We ran SevenNet-0 (machine-learned potential) on tetragonal NiRhCo₈ in P4/m, tetragonal and found that its bulk modulus B is 191 GPa. When tetragonal ZrAl₂Ga in I4/mmm, tetragonal is calculated with r2SCAN meta-GGA, the bulk modulus B is 111 GPa. When trigonal Y₃AuAg₂ in P-3m1, trigonal is calculated with HSE06 hybrid DFT, the bulk modulus B is 74 GPa. When tetragonal MgTaPt₂ in P4/mmm, tetragonal is calculated with DFT (PBEsol), the bulk modulus B is 181 GPa. When monoclinic BaYAuTe₃ in P2₁/m, monoclinic is calculated with DFT (PBEsol), the bulk modulus B is 37 GPa. We ran PET-MAD-S 1.6 (machine-learned potential) on rhombohedral ordered LiMg₀.₅Hg₀.₅F₃ in R3, rhombohedral and found that its bulk modulus B is 60 GPa. When tetragonal SrTiPd₂Al in I-4m2, tetragonal is calculated with MACE-MPA-0 (machine-learned potential), the bulk modulus B is 65 GPa. When tetragonal TaNiRhZn in I-4m2, tetragonal is calculated with DFT (PBEsol), the bulk modulus B is 226 GPa.